{"compound": "Mg2Ag3In", "space_group": "Cmmm, orthorhombic", "system": "(010) face, 20.8 Å thick film", "method": "HSEsol", "density of states N(E) averaged over approximately EF ± 0.2 eV [states/eV per atom]": 0.250}
{"compound": "InGaAlAs3", "space_group": "P3m1, trigonal", "system": "(11-20) face, 6.2 Å thick film", "method": "MGGAC", "CBM depth below vacuum [eV]": 4.8}
{"compound": "Sc3RhAl3Sn2", "space_group": "P-62m", "method": "r²SCAN", "cell parameter a [Å]": 6.974, "length of lattice vector c [Å]": 4.154, "D_calc [g cm⁻³]": 5.277, "average nearest-neighbor distance [Å]": 2.691, "shortest nearest-neighbor distance [Å]": 2.603}
{"compound": "Ti4CO5", "space_group": "P-1, triclinic", "method": "r²SCAN", "cell parameter a [Å]": 2.986, "cell parameter along the b axis [Å]": 5.948, "length of lattice vector c [Å]": 6.498}
{"compound": "Zr4CuGa", "space_group": "P4/mcc, tetragonal", "system": "(101) face, 4.1 Å thick film", "method": "r²SCAN+rVV10", "surface energy [J/m2]": 1.9}
{"compound": "pseudowollastonite-type SrSiO3", "system": "substitutional bromine impurity at the oxygen site (BrO) (site 4 of 5), 1-in-18 replacement", "method": "GGA-PBEsol", "net magnetic moment of the simulation cell (spin only) [Bohr magnetons]": 1, "largest single-site spin moment (m_max) [Bohr magnetons]": 0.128}
{"compound": "Zn2SnAs3", "space_group": "Cc, monoclinic", "method": "PET-MAD-S 1.6 (machine-learned potential)", "lowest optical-branch frequency at the BZ center (negative for an imaginary mode) [cm^-1]": 53.47}
{"compound": "CdZn3Se3Te", "space_group": "R3m", "method": "GGA-PBEsol", "harmonic mean of the directional hole effective masses [m₀]": 0.197, "G_Hill [GPa]": 23.26, "Hill-averaged Young's modulus [GPa]": 61.49, "C11 [GPa]": 95.12, "C12 [GPa]": 43.98, "C13 [GPa]": 35.56}
{"compound": "Co2NiAl", "space_group": "I-4m2, tetragonal", "method": "DFT-LDA", "magnetic moment [μ_B/atom]": 0.6}
{"compound": "Ag2ZnAlTe4", "space_group": "I-4, tetragonal", "system": "substitutional germanium impurity at the aluminum site (GeAl), 1-in-4 replacement", "method": "HSE", "density of states N(E) averaged over approximately EF ± 0.4 eV [states/eV per atom]": 0.437}
{"compound": "Ta5VNi2", "space_group": "P-4m2", "method": "HSE12s", "remark": "doubtful: it includes the strain energy of another functional's geometry", "ΔE_mix vs. Pm-3n Ta3Ni and Pm-3n V3Ni [meV/atom]": 13.31}
{"compound": "Au2Ag6Sb", "system": "(010) film, film thickness ~13 Å, plane indexed on the ordered lattice, Mg replacing the outermost Ag atoms", "method": "HSE", "electron work function [eV]": 3.4}